First-principles data

β-Si3N4 [P63/m], B on Si's site next to a vacancy of N, on the N site with 3 Si neighbours at a mean 1.73 Å, net spin 1 μB at charge +1 and 0 μB at charge 0 / HSE06 (remark: one charge is never the lowest (negative U)) / configuration coordinate displacement ΔQ for the +1/0 transition 2.80 amu^½ Å / maximum atomic displacement between charge states +1 and 0 0.35 Å
clean (111) surface of platinum, C atom (in C6H5CoO; bonded to O and Co, and to Pt of the surface) of the adsorbed product of the step CoCp(CO)2 → Co(C5H5)(CO)* + CO*, at a coverage of 0.94/nm² / PBEsol ΔSCF on r2SCAN+rVV10 geometries (remark: its lab check passed, but had no case like this; not fully relaxed in its magnetic state; the product may have lower forms) / EB(C 1s) (EF = 0, calibrated to one experimental line) 285.82 eV
Mg3CdTe4 [P-43m], Pb on Cd's site, an ordered alloy / r2SCAN+rVV10 with HSE06 band edges (remark: such peaks were too low in GaN) / free-to-bound emission peak (radiative electron capture, initial q = +1) 1.69 eV
amorphous Ga-Zn-O with Ga:Zn = 5:1, O atom (bonded to 3 Ga; 3.19 Å from the defect) at interstitial H (charge +1; as a hydroxyl; nearest metals Ga at 2.4 Å, Ga at 2.4 Å, Ga at 2.4 Å, Ga at 2.5 Å and Ga at 2.9 Å) / r2SCAN (remark: such values missed their lab check; a learned potential made the glass) / electric quadrupole coupling constant C_Q of the O-17 nucleus 6.02 MHz / ηQ 0.46